Simulation summary

At the HSE06 level, ZnAu3Cu [C2/c] shows a calculated band gap of 0.00 eV.
At the r2SCAN+rVV10 level, LiK2CsBr4 [Cmcm] shows an electron mass (along a) of 0.39 m_e, an electron mass (along c) of 0.40 m_e and an electron mass (along b) of 0.40 m_e.
At the r²SCAN level, filled skutterudite Fe4SrP12 shows a mean Bader charge (Sr) of 1.37 e, a mean Bader charge (Fe) of 0.34 e and a mean Bader charge (P) of -0.23 e.
At the HSE06 level, TlPHS3 [C2/m] shows a calculated band gap of 3.04 eV.